transition-state theory on CCSD(T)//PBE0-D3(BJ) run on the gas-phase reaction Si(nPr)Cl3 → SiHCl3 + propene (remark: not checked against measurements) finished: log10 k∞ (s⁻¹) at 200 °C = -23.2, log10 k∞ (s⁻¹) at 300 °C = -16.8, log10 k∞ (s⁻¹) at 400 °C = -12.3
transition-state theory on r²SCAN-D4//PBE0-D3(BJ) run on the gas-phase reaction Hf(iBu)(OMe)3 → HfH(OMe)3 + Me2C=CH2 (remark: not checked against measurements) finished: log10 k∞ (s⁻¹) at 200 °C = -0.7, log10 k∞ (s⁻¹) at 300 °C = 1.8, log10 k∞ (s⁻¹) at 400 °C = 3.5